Within HSE, a Sn atom occupying an As lattice site in monoclinic SrGa2As2 (P2/m, #10) (Wyckoff position 2n (0.26, 0.5, 0.53)) is found to have a (0/1-) thermodynamic transition level above the valence band edge of 0.01 eV and a (0/1-) thermodynamic transition level below the conduction band edge of 0.81 eV.
Within r²SCAN with HSE06 band edges, the N self-interstitial in tetragonal Na2Li(NH2)3 (P4_2/m, #84) is found to have a (1+/0) thermodynamic transition level above the valence band edge of 1.37 eV, a (1+/0) thermodynamic transition level below the conduction band edge of 2.62 eV, a (0/1-) thermodynamic transition level above the valence band edge of 3.46 eV and a (0/1-) thermodynamic transition level below the conduction band edge of 0.53 eV.
A N atom occupying an O lattice site in CdI2-type NiO2 was studied in r²SCAN+rVV10 with HSE06 band edges, where its (1+/0) thermodynamic transition level above the valence band edge equals 0.67 eV, its (1+/0) thermodynamic transition level below the conduction band edge equals 1.81 eV, its (0/1-) thermodynamic transition level above the valence band edge equals 1.66 eV and its (0/1-) thermodynamic transition level below the conduction band edge equals 0.82 eV.
The Sc–Mg complex (Sc_Hf–Mg_Hf) in monoclinic HfO2 was studied in HSE, where its (0/1-) thermodynamic transition level above the valence band edge equals 0.99 eV, its (0/1-) thermodynamic transition level below the conduction band edge equals 4.70 eV, its (1-/3-) thermodynamic transition level above the valence band edge equals 1.65 eV and its (1-/3-) thermodynamic transition level below the conduction band edge equals 4.04 eV.